Calculated properties

* V_Al near the SiO2/Al0.25Ga0.75N interface on the polar faces of Al0.25Ga0.75N, 3.9 Å deep in Al0.25Ga0.75N from interface 2, the N-polar (000-1) face of Al0.25Ga0.75N in contact with SiO2, 4-fold N coordinated: HISS (remark: one site in one model; a metastable level in HSE06; a broken-symmetry spin state; the same calculation in HSE06 missed its lab check) (+1/0) charge transition level above the VBM of Al0.25Ga0.75N 1.26 eV
* amorphous In-Ga oxide (In:Ga = 3:1), O atom (bonded to 1 In and 3 Ga; 3.38 Å from the defect) at an O vacancy (charge +2; the missing O was bonded to 3 In and 1 Ga; nearest metals In at 2.0 Å, In at 2.0 Å, Ga at 2.2 Å, In at 2.6 Å and Ga at 3.7 Å): r2SCAN (remark: not checked against measurements; a learned potential made the glass; without the cell's charged background, about 0.2 eV higher per unit of positive charge; with the core hole its sign may differ) initial-state O 1s binding energy relative to the average for oxygen in the defect-free film -0.02 eV, initial-state ΔBE(O 1s) vs. the same atom without the defect 0.01 eV
* (0001)-oriented α-Al2O3 with its surface hydroxylated to 15.3 bridging OH per nm², Al atom (in C4H10AlO4; bonded to 2 O, and to 3 O of the surface) of the adsorbed product of the step O-AlMe(OiPr)* + O3 → O-Al(OiPr)(OOOMe)* (earlier: AlMe2(OiPr) monomer binds at O-H and loses Me as CH4), adsorption density 0.73 nm⁻²: r2SCAN ΔSCF on r2SCAN+rVV10 geometries (remark: not checked against measurements; the product may have lower forms) E_B(Al 2p3/2) − E_B(Al 2p3/2 of gaseous AlMe2(OiPr), site bonded to O and 2 C) -1.58 eV, initial-state part of the Al 2p3/2 shift (relative to Al bonded to O and 2 C in gaseous AlMe2(OiPr)) -0.65 eV, final-state effect on the Al 2p3/2 binding-energy shift with respect to Al bonded to O and 2 C in gaseous dimethylaluminum isopropoxide -0.93 eV
* α-quartz SiO2(0001) slab with 9.7 F per nm², in which 2.1 O per nm² had each been exchanged for 2 F, reaction O(surface) + F2(g) → 2 F(surface) + 1/2 O2(g), 1.44 nm² surface cell: rev-vdW-DF2//r2SCAN+rVV10 (remark: not checked against measurements) average reaction energy from zero to this coverage -3.69 eV
* a-InGaZnO (In:Ga:Zn = 2:1:3), O atom (neighbours Ga at 1.89 Å (which has 5 O), Zn at 2.01 Å (4 O), In at 2.20 Å (5 O), In at 2.21 Å (5 O); 2.87 Å from the defect) at an O vacancy with one H 2.9 Å away (charge 0; as H on metal; the missing O was bonded to 3 In; the metals nearest to the vacant site are In at 2.1 Å, In at 2.5 Å, In at 2.6 Å, Ga at 2.7 Å and Ga at 3.1 Å): r2SCAN (remark: a learned potential made the glass; the structure isn't a minimum in HSE06; it may ionize in a larger cell; this form is never the stable one in HSE06) local s spin magnetization inside the PAW sphere 0.007 electrons, p-orbital spin population in the atom's PAW sphere 0.052 electrons
* an As dangling bond (backed by one As, one Ga and one In) near the interface of Al2O3 on As-terminated In0.5Ga0.5As(001), 1.3 Å into the In0.5Ga0.5As from interface 1, the upper As-terminated (001) face of In0.5Ga0.5As against Al2O3, total charge 0, reaction: among the atoms of As• + HCl, a step that breaks Al-O and Cl-H and forms As-H, Al-Cl, O-Al, O-Al, Al-O and Al-Cl: HSE06 (remark: one path at one site in one model; a more direct path may be much lower; may include a change elsewhere in the stack; not checked against measurements) forward activation energy 0.06 eV
* gaseous SnCl2(thf), name: dichloro(tetrahydrofuran)tin: binary-encounter-Bethe (BEB) theory on G0W0 levels//ωB97X-D3(BJ) (remark: not checked against measurements) Maxwellian-averaged ionization rate coefficient at an electron temperature of 2 eV 6.9e-16 m³/s, Maxwellian-averaged ionization rate coefficient at an electron temperature of 3 eV 5.5e-15 m³/s, Maxwellian-averaged ionization rate coefficient at an electron temperature of 5 eV 3.5e-14 m³/s, Maxwellian-averaged ionization rate coefficient at an electron temperature of 10 eV 1.7e-13 m³/s
* (La, Sc) co-substituted perovskite CaTiO3 (1 La on Ca sites and 1 Sc on Ti sites per 8 formula units), space group P1, single quasi-random configuration, relaxed stress-free cell: r2SCAN+rVV10 (remark: not checked against measurements) calculated band-gap energy 2.72 eV
* one Cl atom on free-standing graphene with a divacancy whose 4 rim atoms are replaced by O, at the transition state for passing through: RPBE-D3(0) on r2SCAN+rVV10 geometries (remark: bonds of the sheet break open; the spin state depends on the k-mesh) total magnetic moment μ_tot (spin contribution) 0.00 μ_B
* As monovacancy near the interface of HfO2-capped, Ga-terminated GaAs(001), interface 1, upper (001) surface of GaAs, cation-terminated, adjoining HfO2: site 4.7 Å within GaAs, bonded to 4 Ga: TASK (remark: one site in one model; the same calculation in HSE06 missed its lab check) effective correlation energy U for defect charge q = +2 -0.38 eV, effective correlation energy U for defect charge q = +1 1.20 eV
* gas-phase ionizing electron–GeCl3(OSiH3) collision yielding GeCl3 + SiH3O⁺ + 2e (fragment ion rearranged): CCSD(T)//ωB97X-D3(BJ) (remark: not checked against measurements) thermochemical reaction threshold ΔE(0 K) 10.68 eV
* TiAl3 in I4/mmm, D022 structure, in shear on (010) along [100], other stresses relaxed: r2SCAN linear-elastic shear modulus 140 GPa
* Ir in place of one Mo atom 3.0 Å below the Mo(100) surface: BEEF-vdW on rescaled rev-vdW-DF2 geometries (remark: the same calculation in rev-vdW-DF2 missed its lab check on pure metals) substitution energy of Ir for Mo relative to bulk Ir and bulk Mo 0.36 eV, solute segregation energy (zero at the corresponding site 4.6 Å deep, negative where this site is more stable) 0.27 eV
* a-InGaZnO (In:Ga:Zn = 5:1:3), O atom (bonded to 4 In; to 3 In and 1 Zn without the defect; 3.90 Å from the defect) at an O vacancy (charge +2; the missing O was bonded to 2 In and 2 Zn; nearest metals In at 2.1 Å, Zn at 2.4 Å, In at 2.5 Å, Zn at 2.7 Å and Zn at 2.9 Å): r2SCAN (remark: such values missed their lab check; a learned potential made the glass; includes a lasting rearrangement of the glass) electric quadrupole coupling constant C_Q of the O-17 nucleus 2.88 MHz, η (EFG) 0.65
* Si0.5Ge0.5(100) with every dimer's Si capped by OH and its Ge by H, the OH groups on alternate sides of the row, band of the bend of GeH bonded to Ge and two Si (the higher in wavenumber of 2 such; one mode per cell) at the reacting site after the step O-H* + MoO2Cl2 → O-MoO2Cl* + HCl, cell area 1.2 nm²: rev-vdW-DF2 (remark: not checked against measurements; one random arrangement of the alloy; the product may have lower forms) infrared band strength per cell for out-of-plane polarisation 0.5 km/mol
* SiHCl3(ad) → SiHCl2(ad) + Cl(ad) on NiSi(111) (Ni/Si-terminated) with dmap precoverage 1.9 nm⁻², 1.54 nm² cell, dmap: 1-dimethylamino-2-propoxide: optB88-vdW//rev-vdW-DF2 (remark: not checked against measurements; the layer has a lower arrangement that the search missed) ΔE_rxn (species adsorbed separately) -1.64 eV
* stepped Pt(100) with a close-packed step and a single Pt adatom: transition-state theory on RPBE with r2SCAN+rVV10's prefactor (remark: the same calculation in r2SCAN+rVV10 missed its lab check on barriers; the prefactor is assumed, and may be tenfold off) interlayer mass-transport rate per path, exchange mechanism, downward, at 25 °C 0.00059 s⁻¹, interlayer mass-transport rate per path, exchange mechanism, downward, at 100 °C 0.79 s⁻¹, interlayer mass-transport rate per path, exchange mechanism, downward, at 250 °C 2900 s⁻¹, interlayer mass-transport rate per path, exchange mechanism, downward, at 400 °C 270000 s⁻¹
* zinc-blende GaP in F-43m, Cd on Ga's site: DD-RSH-CAM (remark: this method missed its lab check) q_max (stable charge states) 0.00 e, minimum stable charge state -1 e
* cubic ScAl in Pm-3m, gold diffusion via vacancies, Sc-site substitutional–vacancy pair, vacancy also on the Sc site: optB86b-vdW on r2SCAN geometries (remark: not checked against measurements) E_b(solute–vacancy), with E_b > 0 for attraction 0.12 eV
* the aqueous cleavage of the Si-C bond of SiF3-C2H5 (a cluster model of a low-k film, as made or after a plasma) by HF2⁻, 3 further explicit waters, etchant at 1 mol/L, associative path: r2SCAN-D4/SMD//B3LYP-D4 (remark: this method missed its lab check) Gibbs free energy barrier at 25 °C (largest rise from the reactants or any preceding minimum) 95.5 kJ mol⁻¹, log10 of the Eyring rate constant per bond (s⁻¹) at 25 °C and 1 M etchant -3.9
* unmodified TiN (100) surface, ordered monolayer of the phosphonic acid C11H25O4P (R-PO(OH)2 → RPO3H* + ½ H2, R = 11-hydroxyundecyl): rev-vdW-DF2 (remark: this kind of calculation missed its lab check) energetically most favorable coverage on a per-molecule basis (out of 3.2, 3.74 and 4.48) 4.48 molecules/nm²
* a-In-Ga-O (cation ratio In:Ga = 1:1), O atom (neighbours Ga at 1.87 Å (which has 4 O), Ga at 1.97 Å (4 O), In at 2.29 Å (5 O), In at 2.54 Å (6 O); 3.96 Å from the defect) at an O vacancy holding one H (charge 0; as H on metal; the missing O was bonded to 3 In and 1 Ga; nearest metals Ga at 1.7 Å, In at 2.2 Å, In at 2.7 Å, In at 2.8 Å and Ga at 3.5 Å): HSE06 on r2SCAN geometries (remark: not checked against measurements; a learned potential made the glass; this form is never the stable one in HSE06) isotropic component of the ¹⁷O hyperfine tensor -79.0 MHz, smallest-magnitude principal value of the ¹⁷O hyperfine tensor -65.0 MHz, intermediate-magnitude principal component of the oxygen-17 hyperfine interaction -66.0 MHz, ¹⁷O hyperfine coupling A_zz (largest-magnitude principal value) -105 MHz
* amorphous In-Ga oxide (In:Ga = 2:1), O atom (bonded to 3 In and 1 Ga; 2.90 Å from the defect) at interstitial H (charge -1; as a hydroxyl; nearest metals In at 2.6 Å, In at 2.8 Å, In at 2.8 Å, In at 2.8 Å and Ga at 2.8 Å): r2SCAN (remark: not checked against measurements; a learned potential made the glass; metals trap two of the electrons, and in HSE06 such forms are almost never as stable as charge +1; includes a lasting rearrangement of the glass; without the cell's charged background, about 0.2 eV higher per unit of positive charge; with the core hole its sign may differ) initial-state O 1s binding energy relative to the average for oxygen in the defect-free film -0.18 eV, initial-state ΔBE(O 1s) vs. the same atom without the defect -0.35 eV
* rock-salt PbSe in Fm-3m, substitutional potassium impurity at the lead site, μ_i = μ_i(pure element) for every species: r2SCAN+rVV10 with HSE06 band edges (remark: not checked against measurements) formation energy (E_F = E_g/2) -1.31 eV, stable charge state q at midgap E_F -1 e
* a-In-Zn-O (cation ratio In:Zn = 1:2), O atom (neighbours Zn at 1.97 Å (which has 4 O), Zn at 1.98 Å (4 O), Zn at 2.02 Å (4 O), In at 2.16 Å (6 O)), quenched, defect-free, sample ID 3: HSE06 ΔSCF on r2SCAN geometries (remark: not checked against measurements; a learned potential made the glass) O 1s BE shift vs. mean O BE of the defect-free film -0.11 eV
* wurtzite-type AlN doped with silicon on 8.33% of the cation sites and carbon on 8.33% of the anion sites, fully relaxed, one Al44Si4C4N44 SQS, uniform switching through the layered hexagonal (P6_3/mmc) structure: r2SCAN+rVV10 average displacement of the anions with respect to the cations 1.177 Å, path-averaged effective charge of an anion -3.04 e
* single lead adatom on a bare AlN(10-10) surface: r2SCAN+rVV10 (remark: this method missed its lab check on metal adatoms) E_b of the adatom relative to the free atom (negative = bound) -2.559 eV
* diffusion of the pair of substitutional Ti and a vacancy on Si sites along the (112)[1-10] symmetric tilt grain boundary in C11b WSi2: PBEsol (remark: not checked against measurements) migration barrier E_m, [11-1] direction 4.32 eV
* monoclinic HfO2 in P21/c, S on O's site next to Sc on Hf's site, charge 0, spin 1/2, on the O site with 3 Hf at a mean 2.08 Å, about C1 symmetry, nucleus: O with 4 Hf at 2.15 to 2.26 Å, 2.84 Å from the atom with the most spin: r2SCAN on HSE06 geometries (remark: this charge is never the stable one) ¹⁷O quadrupole coupling constant -0.57 MHz, site spin magnetisation (Voronoi-cell integration) 0.049 electrons
* the reaction Ru(dmbd)(CO)3* → Ru(CO)3* + dmbd* on Ru(10-15) precovered with 11.8 H per nm², 1.69 nm² cell, dmbd: 2,3-dimethylbutadiene: harmonic transition-state theory on optB88-vdW//rev-vdW-DF2 (remark: the same calculation in rev-vdW-DF2 missed its lab check on clean surfaces' barriers; an adsorbed state may be short-lived; it may split as it lands; DFT didn't follow the whole path; may be too fast, as any rise to the separated fragments isn't counted) log10 of the forward rate constant in s⁻¹ at 200 °C 4.3, log10 of the forward rate constant in s⁻¹ at 300 °C 5.5, log10 of the forward rate constant in s⁻¹ at 400 °C 6.4
* pristine rhodium (111) substrate, surface Rh atom (bonded to 9 Rh, and to W of the adsorbate; 0.1 Å above the adsorbate-free surface's top heavy atom) beside the adsorbed product of the step WCl5 → WCl4* + Cl*, adsorption density 1.01 nm⁻²: PBEsol ΔSCF on r2SCAN+rVV10 geometries (remark: its lab check passed, but had no case like this; the product may have lower forms) Rh 3d5/2 BE (vs. E_F, one-point calibration to experiment) 307.50 eV, Rh 3d5/2 core-level shift with respect to the substrate line 0.28 eV
* amorphous Ga-Zn oxide (Ga:Zn = 1:1), Zn atom (with a share of the trapped electrons; neighbours O at 1.89 and 2.01 Å; nearest metal Ga at 2.32 Å; 2.31 Å from the defect) at interstitial H (charge -1; as a hydroxyl; nearest metals Zn at 2.3 Å, Zn at 2.4 Å, Ga at 2.6 Å, Zn at 2.9 Å and Ga at 2.9 Å): r2SCAN ΔSCF (remark: not checked against measurements; a learned potential made the glass; metals trap two of the electrons; includes a lasting rearrangement of the glass; without the cell's charged background, about 0.2 eV higher per unit of positive charge) Zn 2p BE shift vs. mean Zn BE of the defect-free film 0.60 eV